DFT results

- 2H-molybdenum ditelluride (No. 194): PBEsol+DMFT max. long-lived d moment (PM state) 0.000 μ_B, largest instantaneous d-shell magnetic moment 1.786 μ_B
- SrNiZnGe2 (No. 107): MACE-MPA-0 (machine-learned potential) min. optical phonon freq. at Γ (imag. as negative) 86.76 cm^-1